amorphous SiO2 with 4.1 OH per nm², Mo(CO)6 adsorbed on a full inhibitor layer of pivalic acid (bound by tBuCOOH + OH* → C5H9O2* + H2O; 2.8 per nm²), 1.45 nm² cell; HSE06-D3(BJ)//r2SCAN+rVV10 (remark: not checked against measurements; one patch of a glass that a learned potential made; the slab has a lower form); adsorption energy for molecular (undissociated) adsorption, negative if favorable: -0.57 eV
gas-phase ion-pair formation e⁻ + SiH3(OPh) → SiH2(OPh)⁺ + H⁻ + e⁻; ωB97M-V//ωB97X-D3(BJ) (remark: not checked against measurements); 0 K thermochemical limit for the reaction: 10.12 eV
Ru(PhEt)(chd) adsorbed on Ru(10-15), PhEt: ethylbenzene, chd: 1,3-cyclohexadiene; r2SCAN+rVV10//rev-vdW-DF2 (remark: the same calculation in rev-vdW-DF2 missed its lab check; a bond is so stretched that an adsorbate may be little more than its pieces; some starts fell apart, so it may be short-lived); surface binding energy of the adsorbate, Eb (negative if bound): -6.22 eV; formation energy relative to Ru(s), CH4(g) and H2(g): 10.45 eV
amorphous InGaZnO4 of low density (5.53 g/cm³), Ga atom (bonded to 4 O; 3.49 Å from the defect) at an O vacancy (charge +2; the missing O was bonded to 3 In; nearest metals In at 2.3 Å, In at 2.4 Å, In at 3.0 Å, Ga at 3.5 Å and In at 3.6 Å); HSE06 on r2SCAN geometries (remark: such values missed their lab check; a learned potential made the glass; includes a lasting rearrangement of the glass); ⁷¹Ga C_Q: -15.9 MHz